DFT results

## indium selenide (InSe2), neutral selenium antisite on the indium site (Se(In)) in a sheet, 24 atoms per supercell
r2SCAN+D3(BJ)-ATM results
remark: doubtful
work function: 5.86 eV

## YCu2Zn3 in P6/mmm, Pt substituting for Cu, 1 in 12
r²SCAN results
density of states within about 0.4 eV of the Fermi level: 0.444 states/eV per atom

## rhombohedral V4Mo intermetallic in R-3m, (0001) facet, 13.0 Å slab
vdW-DF2 results
density of states within about 0.2 eV of the Fermi level: 1.516 states/eV per atom

## hexagonal LaV6Sn6 intermetallic in P6/mmm, (10-11) facet, 12.7 Å slab
HSE results
remark: doubtful: it includes the strain energy of another functional's geometry
surface energy: 1.46 J/m²

## hexagonal magnesium yttrium platinum silicide (Mg3Y3PtSi2) in P-62m, (10-10) facet, 12.4 Å slab
r2SCAN+SOC results
work function: 2.90 eV

## hexagonal calcium ruthenium phosphide (CaRu6P4) in P-6m2, neutral phosphorus vacancy (V(P)) (6-fold site), 33 atoms per supercell
LDA results
density of states within about 0.4 eV of the Fermi level: 0.755 states/eV per atom

## tetragonal FeRhPd intermetallic in P4/nmm, (110) facet, 5.7 Å slab
r²SCAN results
net moment: 1.44 μB per atom

## indium telluride (In3Te2), (11-20)-oriented film, ~9 Å thick, outermost In replaced by Sc
HSE results
electron affinity: 3.54 eV

## tetragonal Nb7Mo intermetallic in P4/mmm, neutral molybdenum antisite on the niobium site (Mo(Nb)) (site 2 of 4), Nb-rich limit, 32-atom supercell
HSE results
remark: doubtful: it includes the strain energy of another functional's geometry
defect formation energy: 0.05 eV

## monoclinic La5Ag4 intermetallic in C2/m
HSE results
density of states within about 0.2 eV of the Fermi level: 0.967 states/eV per atom

## Ba2MgP2 in Cmc21, neutral Ba vacancy (9-fold site), 30-atom cell
DD-r2SCANH results
remark: doubtful: the moment doesn't fit the electron count, so bands are partly filled on this k-mesh
calculated widest gap near the Fermi level: 1.300 eV
calculated gap between filled and empty levels: 0.000 eV
net spin moment of the cell: 1 μB
largest spin moment on one atom: 0.295 μB

## InGaS2 in C2/c, (100) surface, 11.7 Å film
HSE results
remark: doubtful: it includes the strain energy of another functional's geometry
surface energy: 0.03 J/m²